product complex of the gas-phase silylation Ta((CH3)3CN)(N(CH3)2)3 + SiH4 → Ta((CH3)3CN)(N(CH3)2)2(SiH3) + HN(CH3)2, multiplicity = 1 | PW6B95-D3(BJ)//ωB97X-D3(BJ) (remark: not checked against measurements) | relative enthalpy ΔH at 298 K (isolated reactants taken as zero) 13.2 kJ mol⁻¹
product complex of the gas-phase protolysis Mo(CH2CHCH2)Cp(CO)2 + HCOOH → Mo(CH2CHCH2)(HCOO)(CO)2 + CpH, multiplicity = 1 | ωB97M-V//ωB97X-D3(BJ) (remark: not checked against measurements) | relative enthalpy ΔH at 298 K (isolated reactants taken as zero) 50.8 kJ mol⁻¹
pre-reactive complex for gas-phase ligand exchange between AlF3 and SiH3N(CH3)2 to give Al(N(CH3)2)F2 and SiH3F, multiplicity = 1 | PBE0-D3(BJ)//ωB97X-D3(BJ) (remark: not checked against measurements) | relative enthalpy ΔH at 298 K (isolated reactants taken as zero) -162.9 kJ mol⁻¹
the reactant complex of the gas-phase protolysis MoO2F2 + CH3OH → MoO2(CH3O)F + HF, singlet | ωB97M-V//ωB97X-D3(BJ) (remark: not checked against measurements) | relative enthalpy ΔH at 298 K (isolated reactants taken as zero) -60.5 kJ mol⁻¹
reactant complex of the gas-phase reaction Al(CH3CH(CH3)O)(CH3)2 + HOSiH2OSiH2OH → Al(OSiH2OSiH2OH)(CH3)2 + CH3CH(CH3)OH, singlet; path: proton relay through the neighboring OH; second reactant: a molecular model of a pair of neighbouring silanols; surface modeled: silica | r2SCAN-D4//ωB97X-D3(BJ) (remark: not checked against measurements) | relative enthalpy ΔH at 298 K (isolated reactants taken as zero) -116.2 kJ mol⁻¹
the reactant complex of the gas-phase insertion WCl5 + SiH2 → W(SiH2Cl)Cl4, doublet | ωB97M-V//ωB97X-D3(BJ) (remark: not checked against measurements; strong spin-orbit coupling is left out) | relative enthalpy ΔH at 298 K (isolated reactants taken as zero) -118.9 kJ mol⁻¹
entrance-channel complex of the gas-phase InCl3 + HI → InCl2I + HCl protolysis, multiplicity = 1 | r2SCAN-D4//ωB97X-D3(BJ) (remark: not checked against measurements) | relative enthalpy ΔH at 298 K (isolated reactants taken as zero) -34.3 kJ mol⁻¹
the reactant complex of the gas-phase abstraction Ru(PhEt)(chd) + CH3 → Ru(cyclo[C(CHCH3)CHCHCHCHCH])(chd) + CH4, doublet; PhEt: ethylbenzene, chd: 1,3-cyclohexadiene | r2SCAN-D4//ωB97X-D3(BJ) (remark: not checked against measurements) | relative enthalpy ΔH at 298 K (isolated reactants taken as zero) -0.6 kJ mol⁻¹
the reactant complex of the gas-phase ligand exchange Rh(CH2CHCH2)3 + AlI3 → Rh(CH2CHCH2)2I + Al(CH2CHCH2)I2, singlet | PW6B95-D3(BJ)//ωB97X-D3(BJ) (remark: not checked against measurements) | relative enthalpy ΔH at 298 K (isolated reactants taken as zero) -72.8 kJ mol⁻¹
an intermediate of the gas-phase ligand exchange Rh(CH2CHCH2)3 + AlH(CH3)2 → RhH(CH2CHCH2)2 + Al(CH2CHCH2)(CH3)2, singlet, with both the old and the new bonds | PBE0-D3(BJ)//ωB97X-D3(BJ) (remark: not checked against measurements) | relative enthalpy ΔH at 298 K (isolated reactants taken as zero) -100.4 kJ mol⁻¹
pre-reactive complex in the gas-phase reaction of ScCl3 with HN(CH3)2 forming Sc(N(CH3)2)Cl2 and HCl, multiplicity = 1 | r2SCAN-D4//ωB97X-D3(BJ) (remark: not checked against measurements) | relative enthalpy ΔH at 298 K (isolated reactants taken as zero) -172.4 kJ mol⁻¹
reactant complex of the gas-phase abstraction Ir(MeCp)(chd) + NH2 → Ir(cyclo[CH2CHCHCHCHCH])(MeCp) + NH3, doublet; chd: 1,3-cyclohexadiene | PW6B95-D3(BJ)//ωB97X-D3(BJ) (remark: not checked against measurements) | relative enthalpy ΔH at 298 K (isolated reactants taken as zero) -82.2 kJ mol⁻¹
the product complex of the gas-phase ligand exchange WCl6 + AlH(CH3)2 → WHCl5 + Al(CH3)2Cl, singlet | PW6B95-D3(BJ)//ωB97X-D3(BJ) (remark: not checked against measurements) | relative enthalpy ΔH at 298 K (isolated reactants taken as zero) -145.4 kJ mol⁻¹
pre-reactive complex in the gas-phase reaction of NbCl5 with HN(CH3)2 forming Nb(N(CH3)2)Cl4 and HCl, multiplicity = 1 | PBE0-D3(BJ)//ωB97X-D3(BJ) (remark: not checked against measurements) | relative enthalpy ΔH at 298 K (isolated reactants taken as zero) -115.5 kJ mol⁻¹
precursor complex in the gas-phase ligand metathesis of IrCl3 with Zn(C2H5)2 giving Ir(C2H5)Cl2 and Zn(C2H5)Cl, S = 1 | ωB97M-V//ωB97X-D3(BJ) (remark: not checked against measurements; strong spin-orbit coupling is left out) | relative enthalpy ΔH at 298 K (isolated reactants taken as zero) -82.3 kJ mol⁻¹
entrance-channel complex of the gas-phase TaF5 + H2O2 → Ta(OOH)F4 + HF protolysis, multiplicity = 1 | ωB97M-V//ωB97X-D3(BJ) (remark: not checked against measurements) | relative enthalpy ΔH at 298 K (isolated reactants taken as zero) -82.4 kJ mol⁻¹
product complex of the gas-phase protolysis Ir(acac)(CO)2 + H2O2 → Ir(OOH)(CO)2 + Hacac, singlet; Hacac: acetylacetone (enol), acac: acetylacetonate | r2SCAN-D4//ωB97X-D3(BJ) (remark: not checked against measurements) | relative enthalpy ΔH at 298 K (isolated reactants taken as zero) 20.4 kJ mol⁻¹
product-side complex on the gas-phase ligand-exchange pathway from SiBr4 + AlH(CH3)2 to SiHBr3 + Al(CH3)2Br, multiplicity = 1 | r2SCAN-D4//ωB97X-D3(BJ) (remark: not checked against measurements) | relative enthalpy ΔH at 298 K (isolated reactants taken as zero) -119.1 kJ mol⁻¹
reactant complex of the gas-phase abstraction Ru(EtCp)2 + CH3 → Ru(cyclo[C(CHCH3)CHCHCHCH])(EtCp) + CH4, doublet state | PBE0-D3(BJ)//ωB97X-D3(BJ) (remark: not checked against measurements) | relative enthalpy ΔH at 298 K (isolated reactants taken as zero) -5.7 kJ mol⁻¹
product complex of the gas-phase ligand exchange Ir(acac)(cod) + AlH3 → IrH(cod) + AlH2(acac), singlet; acac: acetylacetonate, cod: 1,5-cyclooctadiene | r2SCAN-D4//ωB97X-D3(BJ) (remark: not checked against measurements) | relative enthalpy ΔH at 298 K (isolated reactants taken as zero) -300.3 kJ mol⁻¹
the reactant complex of the gas-phase addition MoO2Cl2 + N2H4 → MoO(NH2NH)(OH)Cl2, singlet | PBE0-D3(BJ)//ωB97X-D3(BJ) (remark: not checked against measurements) | relative enthalpy ΔH at 298 K (isolated reactants taken as zero) -83.2 kJ mol⁻¹
initial complex formed between InCl3 and SiF2 in the gas phase en route to the insertion product In(SiClF2)Cl2, multiplicity = 1 | PW6B95-D3(BJ)//ωB97X-D3(BJ) (remark: not checked against measurements) | relative enthalpy ΔH at 298 K (isolated reactants taken as zero) -49.9 kJ mol⁻¹
reactant-complex minimum on the gas-phase potential energy surface for HfCl4 + SiF(OSiH3)3 → HfCl3F + SiCl(OSiH3)3, singlet; second reactant: a molecular model of a fluoride; surface modeled: silica | r2SCAN-D4//ωB97X-D3(BJ) (remark: not checked against measurements) | relative enthalpy ΔH at 298 K (isolated reactants taken as zero) -42.9 kJ mol⁻¹
precursor complex in the gas-phase ligand metathesis of AlF3 with Al(CH3)2Cl giving AlClF2 and Al(CH3)2F, multiplicity = 1 | ωB97M-V//ωB97X-D3(BJ) (remark: not checked against measurements) | relative enthalpy ΔH at 298 K (isolated reactants taken as zero) -146.7 kJ mol⁻¹